- trisilylamine adsorbed on Ru(0001), with a quarter layer of O in hcp hollows (2×2), coverage 0.99 per nm², intact: r2SCAN+rVV10 (remark: at best metastable, as a reacted form is lower in r2SCAN+rVV10) surface deformation energy 0.10 eV, adsorbate deformation energy 0.44 eV, interaction energy between the deformed adsorbate and the deformed surface -2.10 eV, nonlocal dispersion contribution to the adsorption energy -0.68 eV
- hydroxylated α-quartz SiO2(0001) (9.7 geminal OH/nm²), C atom (in C12H33N4Zr; bonded to 2 H, N and C; C-N 1.45 Å, C-C 1.53 Å; one of 3 alike) of reacted Zr(NEtMe)4 (turned into C12H33N4Zr (with H from the slab, on O)), coverage 0.70 per nm²: r2SCAN ΔSCF on r2SCAN+rVV10 geometries (remark: not checked against measurements; other products may be lower) core-level C 1s binding-energy shift (relative to C bonded to 2 H, N and C in gaseous Zr(NEtMe)4) -0.09 eV, initial-state part of the C 1s shift (relative to C bonded to 2 H, N and C in gaseous Zr(NEtMe)4) 0.50 eV, final-state (screening) part of the C 1s shift (relative to C bonded to 2 H, N and C in gaseous Zr(NEtMe)4) -0.59 eV
- pristine Mo(110), dicarbonyl(methylcyclopentadienyl)(nitrosyl)molybdenum adsorbed on a full inhibitor layer of acetylacetone (enol) (bound by Hacac → C5H7O2* + ½ H2; 3.3 per nm²), less one molecule per cell,, 1.54 nm² cell, gas at 10 Pa: transition-state theory on optB88-vdW//r2SCAN+rVV10 (remark: not checked against measurements; with estimated vibrations) log10 of the equilibrium site occupancy (fraction of sites) by the intact molecule at 250 °C, neglecting reactions -7.2
- a-In–Ga–Zn–O with cation ratio In:Ga:Zn = 4:1:1, In atom (bonded to 5 O; 3.74 Å from the defect) at an O vacancy (charge 0; the missing O was bonded to 3 In; nearest metals In at 1.5 Å, In at 1.9 Å, In at 2.9 Å, In at 3.5 Å and In at 3.7 Å): HSE06 on r2SCAN geometries (remark: such values missed their lab check, which had only other elements; a learned potential made the glass; the structure isn't a minimum in HSE06) ¹¹⁵In quadrupole coupling C_Q (eQV_zz/h) 165 MHz
- the gas-phase reaction SnMe(NMe2)3 → SnHMe(NMe2)2 + MeN=CH2: transition-state theory on ωB97M-V//PBE0-D3(BJ) (remark: not checked against measurements) common logarithm of the unimolecular rate coefficient in the high-pressure limit (s⁻¹), 200 °C -13.7, common logarithm of the unimolecular rate coefficient in the high-pressure limit (s⁻¹), 300 °C -9.0, common logarithm of the unimolecular rate coefficient in the high-pressure limit (s⁻¹), 400 °C -5.6
- a-HfO2 with OH coverage of 6.7 nm⁻², Cl atom (bonded to Si, and to Hf of the surface) of intact adsorbed SiMe3Cl, coverage 0.84 per nm²: HSE06 ΔSCF on r2SCAN+rVV10 geometries (remark: its lab check passed, but had no case like this; one small patch, and a learned potential made the glass) Cl 2p3/2 XPS peak position on a binding-energy scale zeroed at the adsorbate-free surface's vacuum level and calibrated with one measured line 204.65 eV
- ZrCl4 on the hydroxylated (0001) face of alpha-phase Al2O3 bearing 15.3 bridging OH nm⁻², coverage 0.73 per nm², intact: r2SCAN+rVV10 net charge of the adsorbed species by Bader partitioning -0.16 e, adsorption-induced vacuum level shift 1.98 eV
- GaN (P63mc) with O on 1.39% of the N sites (6.1×10²⁰ cm⁻³), periodic array of neutral dopants, at the undoped r2SCAN lattice: DFT-r2SCAN (remark: not checked against measurements) difference in Fermi level depth in the conduction band (with SOC minus without, undoped host, rigid bands, equal electron count) 0.000 eV
- an isolated pair of neutral B and Pb atoms, lowest electronic state found, relative to the separate atoms: scalar-relativistic CCSD(T) (remark: not checked against measurements; lacks spin-orbit coupling, which matters here) interaction energy ΔE_int at 1.4 Å 9.090 eV, interaction energy ΔE_int at 1.5 Å 5.077 eV, interaction energy ΔE_int at 1.6 Å 2.396 eV, interaction energy ΔE_int at 1.8 Å -0.449 eV, interaction energy ΔE_int at 2 Å -1.851 eV
- bare Rh(111) surface, C atom (bonded to 3 H and C) of intact adsorbed EtCOOH, coverage 1.01 per nm²: r2SCAN ΔSCF on r2SCAN+rVV10 geometries (remark: not checked against measurements) initial-state part of the C 1s shift (relative to C bonded to 3 H and C in gaseous EtCOOH, after adding the adsorbate-free surface's work function) 0.99 eV
- gas-phase ion-pair formation e⁻ + GeH3(OMe) → GeH3⁻ + OCH3⁺ (rearranged) + e⁻: ωB97M-V//ωB97X-D3(BJ) (remark: not checked against measurements) 0 K thermochemical threshold energy 9.17 eV
- a-Al2O3/a-In3GaZn2O8 interface with a nearby oxygen vacancy, 1.3 Å into the amorphous In3GaZn2O8 from interface 1, total charge +1, reaction: H in the O vacancy → the vacancy + H on a nearby anion: DFT-r2SCAN (remark: one path at one site in one model; not checked against measurements) E_TS − E_IS 1.45 eV, reverse barrier 0.95 eV, reaction energy (negative = exothermic) 0.50 eV
- pseudomorphic Re on Cu(111): rev-vdW-DF2 (remark: the same calculation in r2SCAN+rVV10 missed its lab check on wetting) formation energy per atom of monolayer 1 relative to the unstrained bulk metal (negative = wetting) 1.12 eV, layer 2 addition energy per atom, relative to the equilibrium bulk metal 0.55 eV, layer 3 addition energy per atom, relative to the equilibrium bulk metal 0.57 eV, surface energy change Δγ at 1 ML, with the film metal referenced to its bulk 3.18 J/m2, −E_ads per atom for the first monolayer, relative to free atoms (positive = bound) 6.96 eV, overlayer-to-subsurface energy difference per atom, E_sub − E_surf, for the first ML capped by one substrate layer -0.04 eV
- thermal ALD of NiSi2 on Si-terminated NiSi2(111) from Ni(iPr-dad)2, then SiH2I2, doses: 10 Pa for 2 s then 100 Pa for 10 s, with 5 s purges, iPr-dad: 1,4-diisopropyl-1,4-diazabutadiene: a mean-field microkinetic model on optB88-vdW//rev-vdW-DF2 (worse than guessing on published processes) (remark: this model missed its lab check; growth from the precursor alone may be false; the model has no sink for the precursor's carbon, so any that stays limits growth; some by-products' volatility is assumed; no growth of NiSi2, with solid C favoured; that may be false, as this functional puts deposition too far uphill) net Ni loading per cycle at T = 300 °C 0.00 atoms/nm², net Si loading per cycle at T = 300 °C 0.0096 atoms/nm²
- SiFCH3 on Si-terminated CoSi2(111): RPBE//rev-vdW-DF2 (remark: the same calculation in rev-vdW-DF2 missed its lab check) E_form using CH4, SiH4, HF and H2 gases as references -1.09 eV
- reaction step Ta(NH3)Cl5(ad) → Ta(HCl)(NH2)Cl4(ad) over ε-TaN(10-11) with nitrogen termination: rev-vdW-DF2 (remark: this method missed its lab check; only an estimate, as no saddle converged; the top lies below the separated reactants or products) activation energy from the adsorbed reactant 2.03 eV